Simulation summary

When CePtN (Cmcm) is calculated with r2SCAN, the volume per atom is 17.6 Å³/atom.
When BaAl2 (P6/mmm) is calculated with r2SCAN, the volume per atom is 31.7 Å³/atom.